Calculated properties

compound, space group, theory, result
trigonal BiCoSeO₆, P3̄1c, r2SCAN+U, average net Bader charge per Bi atom 2.15 e; average net Bader charge per Co atom 1.54 e; average net Bader charge per Se atom 2.87 e; average net Bader charge per O atom -1.09 e
orthorhombic BaNi₂P₂, Fddd, r²SCAN, bare plasma frequency ω_pl 3.33 eV; root-mean-square Fermi velocity 3.68 ×10⁵ m/s; resistivity–mean free path product (ρλ) 17.6 ×10⁻¹⁶ Ω m²; minimum unscreened plasma frequency 3.00 eV; maximum plasma energy ħω_p 3.59 eV; electrical resistivity times electron mean free path (ρ·λ) for transport along the best axis 13.2 ×10⁻¹⁶ Ω m²
tetragonal LiCu₂F₆, P4₂/mnm, r²SCAN, number of electrons in occupied 3d states per Cu atom 8.9; mean energy of the filled copper 3d states measured from the valence band edge -3.38 eV; number of electrons in occupied 2p states per F atom 5.7; mean energy of the filled fluorine 2p states measured from the valence band edge -3.90 eV
orthorhombic TiFe₆Ga₆, Immm, r²SCAN, number of electrons in occupied 3d states per Ti atom 2.9; barycentre of the filled part of the Ti 3d band referenced to the Fermi energy -1.69 eV; number of electrons in occupied 3d states per Fe atom 6.8; barycentre of the filled part of the Fe 3d band referenced to the Fermi energy -2.63 eV; number of electrons in occupied 4s states per Ga atom 1.2; barycentre of the filled part of the Ga 4s band referenced to the Fermi energy -6.82 eV
Ba3BiO3Cl3, Pnma, r2SCAN + SOC, electronic band gap at the r2SCAN+SOC level 4.19 eV
orthorhombic NbPS, Immm, r²SCAN, imaginary part of the interband dielectric function at 0.5 eV 19; imaginary part of the interband dielectric function at 0.75 eV 8.8; imaginary part of the interband dielectric function at 1 eV 8.3; imaginary part of the interband dielectric function at 1.25 eV 15; imaginary part of the interband dielectric function at 1.5 eV 19; imaginary part of the interband dielectric function at 2 eV 12
tetragonal CsRbSnI₄, I4mm, r2SCAN + SOC, spin splitting ΔE_VB 2 meV; α (VB spin splitting) 0.34 eV Å; CB spin splitting 2 meV; spin-splitting strength α in the conduction band 0.33 eV Å
LiMgGa2Br5, Cmc21, r2SCAN+rVV10, intralayer electron effective mass 0.50 mₑ; m*_DOS (electrons) 1.3 mₑ; effective density of states at the conduction band edge at room temperature 3.7e+19 cm⁻³; CB1–CB2 separation 0.55 eV; m_h 0.98 mₑ; effective mass of holes within the layers 0.77 mₑ